Simulation summary

scalar-relativistic r2SCAN predicts that an isolated neutral Rb–Ba atom pair (lowest electronic state found, classical scattering by the repulsive part of the potential, by centre-of-mass energy) (remark: not checked against measurements) has a momentum-transfer cross section (at 100 eV) of 6.09 Å², a momentum-transfer cross section (at 300 eV) of 3.61 Å², a momentum-transfer cross section (at 1000 eV) of 1.89 Å² and a momentum-transfer cross section (at 3000 eV) of 0.998 Å². r2SCAN with HSE06 band edges predicts that Ir on Ti's site in anatase TiO2 [I41/amd] (remark: such peaks were too low in GaN) has an emission peak if radiative (electron capture at charge +2) of 1.29 eV. LAK on r2SCAN geometries predicts that an O atom (bonded to 3 In and 1 Zn; 3.19 Å from the defect) at an O vacancy holding one H (charge +1; as H on metal; the missing O was bonded to 2 Ga and 1 Zn; nearest metals Ga at 1.8 Å, Zn at 1.8 Å, Ga at 2.9 Å, Zn at 3.8 Å and Ga at 3.9 Å) in amorphous InGaZnO4 (a-InGaZnO4) (remark: such values missed their lab check; a learned potential made the glass) has a quadrupole coupling C_Q of ¹⁷O of 1.48 MHz. PBEsol predicts that a single Ta adatom on θ-TaN(0001), with a full layer of NH in the places of the next N (including any reaction with the surface) (remark: the same calculation in r2SCAN+rVV10 missed its lab check; it reacts with the surface, and a lower structure may well be missing; an idealized termination) has a binding energy against the free atom (positive if bound) of 8.95 eV. r2SCAN ΔSCF on r2SCAN+rVV10 geometries predicts that a surface O atom (bonded to Si, and to Mo of the adsorbate; 0.1 Å above the adsorbate-free surface's top heavy atom) beside the adsorbed product of the step O-MoOCl3* + NH3 → O-MoOCl2(NH2)* + HCl (earlier: MoOCl4 binds at O-H and loses Cl as HCl) on SiO2(101) (α-cristobalite, single SiOH: 4.9 nm⁻²) (coverage 0.61 per nm²) (remark: its lab check passed, but had no case like this; the product may have lower forms) has a core-level O 1s binding energy (from the vacuum level of the adsorbate-free surface, calibrated to one measured line) of 537.31 eV, a core-level O 1s binding-energy shift (relative to the substrate's own line) of -0.66 eV, an initial-state part of the O 1s shift (relative to the substrate's own line) of 0.30 eV and a final-state (screening) part of the O 1s shift (relative to the substrate's own line) of -0.96 eV. r2SCAN+rVV10 gives a wurtzite Al0.67Sc0.33N(0001) film sandwiched between two Mo(110) electrodes under short-circuit boundary conditions (8 cation planes thick, ordered alloy with zigzag chains of the rarer cation, bcc Mo strained to fit the film, abrupt single-domain model, with 2/3 N added for each outermost cation at its top interface, polarized toward the top interface) (remark: not checked against measurements; includes any change in the interface's reconstruction) an energy change from the stoichiometric interface (relative to N2 at 0 K, uncorrected) of -2.04 eV per N added. r2SCAN-D4//ωB97X-D3(BJ) predicts that the gas-phase ion-pair formation e⁻ + InMe(NMe2) → In(NMe2)⁺ + CH3⁻ + e⁻ (remark: not checked against measurements) has a thermochemical threshold energy at 0 K of 7.65 eV. r²SCAN predicts that silver at the coincidence-lattice interface between Cu(111) and the N-terminated (000-1) face of wurtzite-structure AlN (one solute atom per 0.72 nm², matched at 13:9 surface cells, rotated by 13.9°, AlN strained by -2.2% and -2.2%) (remark: this method missed its lab check; an idealized interface, with no sites tried inside the AlN; the fracture surfaces are metastable; the conductor would break within itself first; includes a transfer of charge that parted faces wouldn't have) has a Rice-Wang change in the work of separation per solute atom (negative if embrittling) (solute on the AlN fracture surface) of -0.17 eV and a change in the work of separation per area (solute on the AlN fracture surface) of -0.04 J/m². rev-vdW-DF2 predicts that PO* + * → O* + P* on Ir(111), with * a surface site (remark: not checked against measurements) has a reaction energy (each species adsorbed separately) of 0.29 eV. r2SCAN+rVV10//rev-vdW-DF2 predicts that the adsorbate reaction HI* + F* ⟶ HF* + I* on the (110) surface of tungsten (remark: not checked against measurements) has a reaction energy (each species adsorbed separately) of -0.85 eV. ωB97M-V/SMD//B3LYP-D4 gives the aqueous cleavage of the Ge-Te bond of GeH2(OH)-TeGeH3 (a cluster model of GeTe) by water (3 further explicit waters, in pure water, direct path with no adduct) (remark: this method missed its lab check) an electronic energy of the reactant complex relative to the separated reactants of -34.6 kJ/mol, an electronic energy of the transition state relative to the separated reactants (Ge-O forms, Ge-Te breaks and H transfer) of 20.9 kJ/mol and an electronic energy of the product complex relative to the separated reactants of -2.1 kJ/mol. ωB97M-V//ωB97X-D3(BJ) predicts that gaseous NCO (name: the neutral radical of the isocyanato ligand) has a N 2p share of the extra electron's orbital in the relaxed anion of 53 %, a O 2p share of the extra electron's orbital in the relaxed anion of 39 %, a C 2p share of the extra electron's orbital in the relaxed anion of 6 % and a root-mean-square radius of the extra electron's orbital in the relaxed anion of 1.5 Å.